Within DFT-r2SCAN, YPd14Sn intermetallic (P4/mmm, No. 123) is found to have an Im ε_inter at ħω = 0.5 eV of 97, an Im ε_inter at ħω = 0.75 eV of 64, an Im ε_inter at ħω = 1 eV of 43, an Im ε_inter at ħω = 1.25 eV of 34, an Im ε_inter at ħω = 1.5 eV of 25 and an Im ε_inter at ħω = 2 eV of 17.

Within DFT-r2SCAN, AcScO2Se (P4mm, No. 99) is found to have a minimum Sc–O interatomic distance of 2.12 Å, a minimum Ac–O interatomic distance of 2.51 Å and a minimum Sc–Se interatomic distance of 2.62 Å.

Within r²SCAN+rVV10, RbLi2Sb (Pmmn) is found to have a me* (DOS) of 0.29 m0, an effective density of states in the conduction band at room temperature of 3.9e+18 cm⁻³, an energy of the next conduction band above the lowest one of 0.61 eV, a valence-band hole effective mass of 0.46 m0, a hole DOS effective mass of 1.0 m0 and a valence band effective density of states Nv at room temperature of 2.6e+19 cm⁻³.

Sc6As2P3S (C2/m) was studied in DFT-r2SCAN, where its bulk modulus B equals 100 GPa.

Within r²SCAN+rVV10, the scandium zirconium telluride Sc2ZrTe4 (C2/m, No. 12) is found to have a Te 5p orbital occupancy per atom of 4.6 and a Te 5p-band center vs. EF (occupied states) of -3.51 eV.

Within r²SCAN+rVV10, CsNdZnSe3 (Cmcm) is found to have a Zn NQCC (absolute value) of 12.4 MHz and a highest ν_NQR(Zn) of 3.70 MHz.

Within DFT-r2SCAN, Sc6FeAl2 intermetallic (P-62m, No. 189) is found to have a shear modulus of 37.4 GPa, an elastic modulus (E) of 95.1 GPa, a Poisson ratio of 0.27, a theoretical density of 3.30 g cm⁻³, a bulk modulus of 68.9 GPa and a universal anisotropy index A^U of 0.49.

Within r²SCAN + SOC, the strontium iridium tantalum oxide Sr2IrTaO6 (C2/m, No. 12) is found to have a valence-band spin-splitting energy of 0.00 meV, a valence-band spin-splitting coefficient α of 0.00 eV Å, an energy separation of the spin-split conduction bands of 0.00 meV and a coefficient α of the linear-in-k spin splitting in the conduction band of 0.00 eV Å.

Sc2NiCu3 intermetallic (R-3m, No. 166) was studied in DFT-r2SCAN, where its average QTAIM charge of Sc equals 1.50 e, its average QTAIM charge of Ni equals -0.87 e and its average QTAIM charge of Cu equals -0.71 e.

La2Pt intermetallic (C2/m, No. 12) was studied in DFT-r2SCAN, where its La-5d N(EF) per eV per La atom equals 0.91, its La-4f N(EF) per eV per La atom equals 0.099 and its Pt-5d N(EF) per eV per Pt atom equals 0.13.

Within r²SCAN+U+rVV10, the cesium rubidium cobalt chloride Cs2RbCoCl6 (Fm-3m, No. 225) is found to have an energy above hull (E_hull) of 67 meV per atom and a theoretical density of 3.49 g cm⁻³.

Au8In3 (C2/m) was studied in DFT-r2SCAN, where its cell volume per atom equals 18.5 Å³/atom.

Within DFT-r2SCAN, CaZn2Al6 (P4/mmm) is found to have a mean Bader atomic volume of calcium of 14.1 Å3, a mean Bader atomic volume of zinc of 23.8 Å3 and a mean Bader atomic volume of aluminum of 16.2 Å3.

Mg2NiAg intermetallic (P4/mmm, No. 123) was studied in DFT-r2SCAN, where its shear modulus equals 37.6 GPa, its elastic modulus (E) equals 97.5 GPa, its Poisson ratio equals 0.30, its theoretical density equals 5.62 g cm⁻³, its bulk modulus equals 80.2 GPa and its universal anisotropy index A^U equals 2.6.

the potassium titanium vanadium oxide KTi2V3O12 (R-3c, No. 167) was studied in r²SCAN shifted to the HSE06 gap, where its refractive index in the long-wavelength limit equals 2.09, its electronic dielectric constant equals 4.36, its 589 nm refractive index equals 2.18, its long-wavelength birefringence equals 0.014, its birefringence value (Δn) at λ = 589 nm equals 0.012 and its V-number equals 15.

Within DFT-r2SCAN, La3YAg2 intermetallic (Pmc21, No. 26) is found to have a mean Bader atomic volume of lanthanum of 28.3 Å3, a mean Bader atomic volume of yttrium of 22.7 Å3 and a mean Bader atomic volume of silver of 36.7 Å3.

Ca2Au3Ga4 intermetallic (Cmce, No. 64) was studied in DFT-r2SCAN, where its bandgap calculated with spin–orbit coupling (SOC) equals 0.00 eV.

HfAsTe (Immm) was studied in DFT-r2SCAN, where its ρλ along the worst axis equals 121 ×10⁻¹⁶ Ω m².

La6SnP2Te3 (C2/m, No. 12) was studied in r²SCAN+rVV10, where its L* equals 60, its CIELAB a* (+ red, − green) equals -4, its b* equals -6 and its CIE 1976 a,b chroma equals 7.

Within DFT-r2SCAN, Sr2PtAgAl4 intermetallic (Amm2, No. 38) is found to have a mean Bader atomic volume of strontium of 20.6 Å3, a mean Bader atomic volume of platinum of 39.8 Å3, a mean Bader atomic volume of silver of 32.4 Å3 and a mean Bader atomic volume of aluminum of 17.6 Å3.

YbNb(PO4)2 (C2/m, No. 12) was studied in DFT-r2SCAN, where its μ_0M_s equals 0.076 T and its spin polarization P at the Fermi energy equals 100 %.

C15H8Cl4N2O (P-1) was studied in r²SCAN + SOC, where its valence-band spin-splitting energy equals 0.00 meV, its valence-band spin-splitting coefficient α equals 0.00 eV Å, its energy separation of the spin-split conduction bands equals 0.00 meV and its coefficient α of the linear-in-k spin splitting in the conduction band equals 0.00 eV Å.

Within DFT-r2SCAN, SrLa4Al5 intermetallic (P4/mmm, No. 123) is found to have a reflectance dip wavelength of 580 nm and a minimum reflectance of the dip of 57 %.

the yttrium silver silicide Y5AgSi2 (I4/mcm, No. 140) was studied in DFT-r2SCAN, where its formation energy per atom equals -0.57 eV/atom.